Simulation summary

r2SCAN+rVV10 predicts that Cs4MgCdSe4 (I222) has a cell volume per atom of 37 Å^3/atom.